Al4InSc3N8 [Cm], neutral indium-on-scandium antisite (In_Sc) (site 3 of 3), supercell size: 32 atoms, reference: pure elements | PET-OMat-S (machine-learned potential) | formation energy E_f: 4.9 eV
Ru6Ti5Sb [Immm], neutral vacancy on the ruthenium sublattice (V_Ru) (next to 6 Ru, 2 Sb and 6 Ti), 24-atom host supercell | DFT-PBEsol (remark: doubtful: the average over energy may be far from the value at the Fermi level itself, and can even change the other way) | density of states N(E) averaged over approximately EF ± 0.4 eV: 0.310 states/eV per atom
Li6Ac2As3P [Cm] | DFT (r2SCAN) | calculated bandgap energy: 1.0 eV
RuRhTe4 [P21/c], (001) surface, 12.8 Å film | DFT-PBEsol | vacuum work function: 4.6 eV
InNiBi [F-43m], (110) surface, 6.7 Å film | DFT (r2SCAN) | vacuum work function: 4.4 eV
Pb6YSr [Fm-3m], neutral strontium-on-yttrium antisite (Sr_Y), supercell size: 32 atoms, reference: pure elements | DFT-PBEsol | formation energy E_f: -0.3 eV
BiY6Mg5 [Immm], neutral vacancy on the yttrium sublattice (V_Y) (next to 2 Bi, 6 Mg and 6 Y), 24-atom host supercell | DFT (r2SCAN) | average outward relaxation of the first-neighbor shell around the defect: -0.097 Å | largest host-atom relaxation distance: 0.360 Å
MgCaK2As2 [P-4m2], silicon-on-arsenic substitution (Si_As), 1/8 substitution | DD-r2SCANH | calculated maximum gap around the Fermi energy: 1.487 eV | calculated electronic gap between occupied and empty levels: 1.487 eV | net spin magnetisation per cell: 1 μB | largest single-site spin moment (m_max): 0.464 μB